Simulation summary

HSE06 on r²SCAN+rVV10 geometries run on nonpolar orthorhombic Pbcn polymorph of HfO2 at cation fractions of 12.5% Lu and 12.5% Ta, 0 GPa, Hf24Lu4Ta4O64 quasirandom supercell, single configuration (remark: not checked against measurements) finished: total energy difference with respect to the polar Pca2_1 polymorph = -23.5 meV per formula unit
DFT (LDA) run on antipolar orthorhombic Pbca Hf0.5Zr0.5O2 with a cerium cation fraction of 12.5%, 0 GPa, Hf14Zr14Ce4O64 quasirandom supercell, single configuration (remark: not checked against measurements) finished: total energy difference with respect to the polar Pca2_1 polymorph = -5.8 meV per formula unit
r²SCAN+rVV10 run on monoclinic HfO2 (space group P21/c) in which strontium substitutes for 6.25% of the cations, filling one by one consecutive cation layers normal to b of the polar phase, and 3.12% of the oxygen sites are left empty to compensate, Hf30Sr2O62 cell at its equilibrium lattice parameters (remark: not checked against measurements) finished: total energy difference with respect to the polar Pca2_1 polymorph = -19.7 meV per formula unit
DFT (LDA) run on monoclinic (P21/c) HfO2 with Ca on 6.25% of the cation sites and Mo on 6.25% of the cation sites, stress-free, one quasi-random Hf28Ca2Mo2O64 cell (remark: not checked against measurements) finished: total energy difference with respect to the polar Pca2_1 polymorph = -36.6 meV per formula unit
DFT (r2SCAN) run on HfO2 in the antipolar Pbca structure, dual-substituted on the cation sublattice with 3.12% Lu and 3.12% Ta, 0 GPa, Hf30LuTaO64 quasirandom supercell, single configuration (remark: not checked against measurements) finished: total energy difference with respect to the polar Pca2_1 polymorph = -16.1 meV per formula unit
DFT (r2SCAN) run on monoclinic (P21/c) ZrO2 with Gd on 3.12% of the cation sites and Nb on 3.12% of the cation sites, stress-free, one quasi-random Zr30GdNbO64 cell (remark: not checked against measurements) finished: total energy difference with respect to the polar Pca2_1 polymorph = -45.4 meV per formula unit
DFT (PBEsol) run on antipolar orthorhombic (Pbca) ZrO2 with Gd on 3.12% of the cation sites and Ta on 3.12% of the cation sites, stress-free, one quasi-random Zr30GdTaO64 cell (remark: not checked against measurements) finished: total energy difference with respect to the polar Pca2_1 polymorph = -11.8 meV per formula unit
DFT (r2SCAN) run on ZrO2 in the antipolar Pbca phase with Ta substituting on 12.5% of cation sites and cation vacancies on 3.12% of cation sites compensating the charge, 0 GPa, Zr27Ta4O64 quasirandom supercell, single configuration (remark: not checked against measurements) finished: total energy difference with respect to the polar Pca2_1 polymorph = -8.7 meV per formula unit
DFT (PBEsol) run on Ce-doped t-HfO2 (P42/nmc) at 6.25% of cation sites, with dopants filling successive neighbouring cation planes perpendicular to the polar-phase c axis, Hf30Ce2O64 cell at its equilibrium lattice parameters (remark: the same calculation in r2SCAN+rVV10 missed its lab check) finished: total energy difference with respect to the polar Pca2_1 polymorph = 57.6 meV per formula unit
r²SCAN+rVV10 run on antipolar orthorhombic (Pbca) HfO2 with Lu on 6.25% of the cation sites and Ta on 6.25% of the cation sites, stress-free, one quasi-random Hf28Lu2Ta2O64 cell (remark: not checked against measurements) finished: total energy difference with respect to the polar Pca2_1 polymorph = -19.4 meV per formula unit
r²SCAN+rVV10 run on orthorhombic HfO2 (Pbcn, nonpolar) with cation substitution levels of 12.5% Gd and 6.25% Ti and a compensating O-site vacancy fraction of 3.12%, 0 GPa, Hf26Gd4Ti2O62 quasirandom supercell, single configuration (remark: not checked against measurements; the polar phase is strongly distorted) finished: total energy difference with respect to the polar Pca2_1 polymorph = 117.1 meV per formula unit
DFT (LDA) run on ZrO2 in the antipolar Pbca structure, dual-substituted on the cation sublattice with 6.25% In and 6.25% Nb, 0 GPa, Zr28In2Nb2O64 quasirandom supercell, single configuration (remark: not checked against measurements) finished: total energy difference with respect to the polar Pca2_1 polymorph = -11.2 meV per formula unit
DFT (PBEsol) run on tetragonal (P42/nmc) ZrO2 with Mg on 3.12% of the cation sites and compensating vacancies on 1.56% of the O sites, stress-free, one quasi-random Zr31MgO63 cell (remark: the same calculation in r2SCAN+rVV10 missed its lab check) finished: total energy difference with respect to the polar Pca2_1 polymorph = 15.1 meV per formula unit
DFT (r2SCAN) run on Pbcn-HfO2 containing 12.5 at.% Sc (cation basis) and 6.25 at.% F (anion basis), 0 GPa, Hf28Sc4O60F4 quasirandom supercell, single configuration (remark: not checked against measurements) finished: total energy difference with respect to the polar Pca2_1 polymorph = 28.3 meV per formula unit
r²SCAN+rVV10 run on Ge-doped t-ZrO2 (P42/nmc) at 6.25% of cation sites, with dopants filling successive neighbouring cation planes perpendicular to the polar-phase b axis, Zr30Ge2O64 cell at its equilibrium lattice parameters (remark: this method missed its lab check) finished: total energy difference with respect to the polar Pca2_1 polymorph = -44.7 meV per formula unit
DFT (PBEsol) run on monoclinic (P21/c) ZrO2 with Ca on 3.12% of the cation sites, compensating vacancies on 1.56% of the O sites and uncompensated vacancies on 1.56% of the O sites, stress-free, one quasi-random Zr31CaO62 cell (remark: not checked against measurements) finished: total energy difference with respect to the polar Pca2_1 polymorph = -40.1 meV per formula unit
DFT (LDA) run on Y-doped antipolar orthorhombic Pbca Hf0.5Zr0.5O2 with 6.25% Y on the cation sites and 1.56% charge-compensating O vacancies on the O sites, 0 GPa, Hf15Zr15Y2O63 quasirandom supercell, single configuration (remark: not checked against measurements) finished: total energy difference with respect to the polar Pca2_1 polymorph = -11.8 meV per formula unit
r²SCAN+rVV10 run on Ca-doped antipolar orthorhombic Pbca ZrO2 with 9.38% Ca on the cation sites and 4.69% charge-compensating O vacancies on the O sites, 0 GPa, Zr29Ca3O61 quasirandom supercell, single configuration (remark: not checked against measurements; the polar phase is strongly distorted) finished: total energy difference with respect to the polar Pca2_1 polymorph = -23.1 meV per formula unit
DFT (PBEsol) run on Sc-doped antipolar orthorhombic Pbca Hf0.5Zr0.5O2 with 6.25% Sc on the cation sites and 1.56% charge-compensating O vacancies on the O sites, 0 GPa, Hf15Zr15Sc2O63 quasirandom supercell, single configuration (remark: not checked against measurements) finished: total energy difference with respect to the polar Pca2_1 polymorph = -11.1 meV per formula unit
DFT (PBEsol) run on Sc,F-codoped monoclinic ZrO2 (P21/c) with Sc on 3.12% of cation sites and F on 1.56% of anion sites, 0 GPa, Zr31ScO63F quasirandom supercell, single configuration (remark: not checked against measurements) finished: total energy difference with respect to the polar Pca2_1 polymorph = -51.4 meV per formula unit
r²SCAN+rVV10 run on Hf0.5Zr0.5O2 in the antipolar Pbca structure, dual-substituted on the cation sublattice with 3.12% In and 3.12% Ta, 0 GPa, Hf15Zr15InTaO64 quasirandom supercell, single configuration (remark: not checked against measurements) finished: total energy difference with respect to the polar Pca2_1 polymorph = -17.1 meV per formula unit
r²SCAN+rVV10 run on Mn-doped antipolar orthorhombic Pbca Hf0.5Zr0.5O2 with 6.25% Mn on the cation sites and 3.12% charge-compensating O vacancies on the O sites, 0 GPa, Hf15Zr15Mn2O62 quasirandom supercell, single configuration (remark: not checked against measurements) finished: total energy difference with respect to the polar Pca2_1 polymorph = -15.3 meV per formula unit
HSE06 on r²SCAN+rVV10 geometries run on HfO2 in the antipolar Pbca structure, dual-substituted on the cation sublattice with 3.12% La and 3.12% Ta, 0 GPa, Hf30LaTaO64 quasirandom supercell, single configuration (remark: not checked against measurements) finished: total energy difference with respect to the polar Pca2_1 polymorph = -13.1 meV per formula unit
DFT (PBEsol) run on antipolar orthorhombic (Pbca) Hf0.5Zr0.5O2 with La on 6.25% of the cation sites, Al on 6.25% of the cation sites and compensating vacancies on 3.12% of the O sites, stress-free, one quasi-random Hf14Zr14La2Al2O62 cell (remark: not checked against measurements; the polar phase is strongly distorted) finished: total energy difference with respect to the polar Pca2_1 polymorph = -4.4 meV per formula unit